{"compound": "CdCl₂ (cadmium chloride)", "space_group": "R3̄m", "system": "two-dimensional crystal, 2 layers thick", "method": "r2SCAN+rVV10", "valence band maximum below the vacuum level [eV]": 8.34}
{"compound": "Si₂P₂S", "space_group": "Cmc2₁", "system": "(010) slab, film 12.5 angstroms in thickness", "method": "HSE06 hybrid DFT", "valence band maximum below the vacuum level [eV]": 6.02}
{"compound": "AlTiO₃", "space_group": "R3̄", "system": "(112̄0) slab, film 9.9 angstroms in thickness", "method": "DFT (PBE)", "valence band maximum below the vacuum level [eV]": 3.67}
{"compound": "Ga₄N₃Cl₃", "space_group": "Cm", "system": "two-dimensional crystal, 1 layer thick", "method": "HSE06@PBE", "remark": "doubtful", "valence band maximum below the vacuum level [eV]": 7.58}
{"compound": "GaN", "system": "(10-10) film, about 8 Å thick", "method": "HSE06@PBE", "valence band maximum below the vacuum level [eV]": 6.53}
{"compound": "MgZn2S3", "system": "(010) film, about 12 Å thick ({110} on the underlying cubic axes), with Se for the outermost S", "method": "PBE+D3(BJ)", "valence band maximum below the vacuum level [eV]": 5.61}
{"compound": "SrBaCl₄", "space_group": "P4/mmm", "system": "(101) slab, film 16.3 angstroms in thickness", "method": "r2SCAN meta-GGA", "valence band maximum below the vacuum level [eV]": 7.44}
{"compound": "Ga₂AlInS₆", "space_group": "Cm", "system": "(010) slab, film 5.5 angstroms in thickness", "method": "DFT (PBEsol)", "valence band maximum below the vacuum level [eV]": 5.96}
{"compound": "K₂PdCl₆ (potassium hexachloropalladate(IV))", "space_group": "Fm3̄m", "system": "(111) slab, film 17.2 angstroms in thickness", "method": "HSE06@PBE", "valence band maximum below the vacuum level [eV]": 7.87}
{"compound": "SrFCl", "space_group": "P6₃/mmc", "system": "(112̄0) slab, film 8.2 angstroms in thickness", "method": "HSE06@PBE", "valence band maximum below the vacuum level [eV]": 8.01}
{"compound": "BaH₂ (barium hydride)", "space_group": "Pnma", "system": "(001) slab, film 15.5 angstroms in thickness", "method": "HSEsol", "valence band maximum below the vacuum level [eV]": 4.32}
{"compound": "Sn₂AsPCl₂", "space_group": "Pm", "system": "two-dimensional crystal, 2 layers thick", "method": "SCAN", "remark": "doubtful", "valence band maximum below the vacuum level [eV]": 4.68}
{"compound": "Al₂NP", "space_group": "R3m", "system": "(112̄0) slab, film 8.6 angstroms in thickness", "method": "r2SCAN meta-GGA", "valence band maximum below the vacuum level [eV]": 5.16}
{"compound": "MgSiO3", "space_group": "C2/m", "system": "(100) surface, 18.8 Å film", "method": "HSE06@PBE", "valence band maximum below the vacuum level [eV]": 9.10}
{"compound": "Na2PdC2", "space_group": "P-3m1", "system": "(11-20) surface, 4.5 Å film", "method": "HSE06@PBE", "valence band maximum below the vacuum level [eV]": 3.87}
{"compound": "monoclinic sodium hydroxide", "space_group": "P2₁/m", "system": "(010) slab, film 8.4 angstroms in thickness", "method": "HSE06@PBE", "valence band maximum below the vacuum level [eV]": 5.66}